formula, space group, case, functional, remark, Seebeck coefficient at 300 K (doping 1e+18 per cm³) [μV/K], Seebeck coefficient at 300 K (doping 1e+19 per cm³) [μV/K], Seebeck coefficient at 300 K (doping 1e+20 per cm³) [μV/K], Seebeck coefficient at 300 K (doping 1e+21 per cm³) [μV/K]
Pd5SnSi, P4/mmm, electrons, r2SCAN+SOC, "The undoped crystal's own electrons and holes change the coefficient by 10 μV/K or more up to 10²¹ per cm³ at 300 K, up to 10²¹ at 600 K and up to 10²¹ at 900 K, and the second set's often at heavier doping and lower temperature too. Those values, of which some even have their sign reversed, hang on the overlap, and on giving electrons and holes the same relaxation time", 4, 4, 3, -1
Cu2CdO4, I41/amd, electrons, HSE06+SOC, -, -643, -445, -245, -76